Calculated properties

compound & symmetry & functional & result \\
\hline
monoclinic Gd2RuO6 & C2/c & DFT (r2SCAN) & Pugh's ratio B/G 2.46; longitudinal acoustic velocity 5.19 km/s; speed of sound (transverse waves) 2.66 km/s; Debye velocity 2.98 km/s; θD 377 K; minimum lattice contribution to the thermal conductivity 1.1 W m-1 K-1 \\
orthorhombic MoMnNi2P4 & Pmm2 & DFT (r2SCAN) & 4d-projected local density of states at the Fermi level per eV per molybdenum atom 0.42; 3d-projected local density of states at the Fermi level per eV per manganese atom 0.37; 3d-projected local density of states at the Fermi level per eV per nickel atom 0.32; 3p-projected local density of states at the Fermi level per eV per phosphorus atom 0.15 \\
monoclinic Rb2SrCd2O4 & C2/m & r²SCAN shifted to the HSE06 gap & theoretical absorption threshold measured from the band-gap energy 0.09 eV; direct absorption onset at α = 10 μm⁻¹ 3.78 eV; linear absorption coefficient (direct transitions, 589 nm) 0.00 per μm; ideal solar cell efficiency for a 0.5 μm thick absorber with direct absorption only 7.6 % \\
orthorhombic NpSn2S4 & Cmmm & r²SCAN+rVV10 & shortest Np–S bond length 2.70 Å; shortest Sn–S bond length 2.88 Å \\
C9H11NOS & P-1 & r²SCAN+rVV10 shifted to the HSE06 gap & direct absorption onset at α = 1 μm⁻¹ 3.99 eV; theoretical absorption threshold measured from the band-gap energy 0.05 eV; direct absorption onset at α = 10 μm⁻¹ 3.99 eV; linear absorption coefficient (direct transitions, 589 nm) 0.00 per μm; ideal solar cell efficiency for a 0.5 μm thick absorber with direct absorption only 0.0 % \\
rhombohedral ZnCr3(SO4)6 & R3 & hybrid DFT (HSE06) & theoretical smallest valence-to-conduction band separation at the same k-point 0.83 eV \\
cubic ordered Mg0.25Zn0.75S & P-43m & r²SCAN shifted to the HSE06 gap & direct absorption onset at α = 10 μm⁻¹ 4.65 eV; linear absorption coefficient (direct transitions, 589 nm) 0.00 per μm; ideal solar cell efficiency for a 0.5 μm thick absorber with direct absorption only 0.9 % \\
tetragonal VMn2Pd9 & P4/mmm & DFT (r2SCAN) & DOS at the Fermi level 0.73 per eV per atom \\
Y2MgHfO6 & R3 & DFT (r2SCAN) & ΔEf -3.63 eV atom⁻¹ \\
Zr2WZn & P4/mmm & DFT (r2SCAN) & Zr-site Vzz 3.43 ×10²¹ V/m²; zirconium electric field gradient (EFG) asymmetry parameter 0.00; absolute value of the nuclear quadrupole coupling constant of zirconium 14.6 MHz; maximum zirconium nuclear quadrupole resonance (NQR) frequency 4.38 MHz; W-site Vzz 20.6 ×10²¹ V/m²; tungsten electric field gradient (EFG) asymmetry parameter 0.00 \\
La2PdPtCu & P21/m & DFT (r2SCAN) & imaginary dielectric function ε2 (interband only) at 3 eV 13; imaginary dielectric function ε2 (interband only) at 5 eV 8.0 \\
Mg2Ag3Ga2 & Immm & DFT (r2SCAN) & worst-axis resistivity scaling figure of merit ρ0 × λ 13.7 ×10⁻¹⁶ Ω m² \\
C12H18CdN2O6 & C2/c & r²SCAN+rVV10 & N-site Vzz -9.28 ×10²¹ V/m²; nitrogen electric field gradient (EFG) asymmetry parameter 0.85; absolute value of the nuclear quadrupole coupling constant of nitrogen 4.58 MHz; maximum nitrogen nuclear quadrupole resonance (NQR) frequency 4.42 MHz; Cd-site Vzz 6.95 ×10²¹ V/m²; cadmium electric field gradient (EFG) asymmetry parameter 0.79 \\
orthorhombic Nb4Cr5MnFe2 & Amm2 & DFT (r2SCAN) & plasma frequency 1.93 eV; rms electron group velocity at EF 1.49 ×10⁵ m/s; bulk resistivity × electron mean free path 22.1 ×10⁻¹⁶ Ω m²; lowest Drude plasma frequency 1.58 eV; ħω_p (max) 2.18 eV; resistivity–mean free path product along the best axis 19.0 ×10⁻¹⁶ Ω m² \\
tetragonal CsAgI2 & I4/mcm & r²SCAN+rVV10 shifted to the HSE06 gap & refractive index at 589 nm (E ⊥ c) 2.04; refractive index n in the crystallographic c direction at λ = 589 nm 2.15 \\
orthorhombic BaPdIn2 & Cmcm & DFT (r2SCAN) & imaginary dielectric function ε2 (interband only) at 0.5 eV 59; imaginary dielectric function ε2 (interband only) at 0.75 eV 39; imaginary dielectric function ε2 (interband only) at 1 eV 33; imaginary dielectric function ε2 (interband only) at 1.25 eV 25; imaginary dielectric function ε2 (interband only) at 1.5 eV 17; imaginary dielectric function ε2 (interband only) at 2 eV 13 \\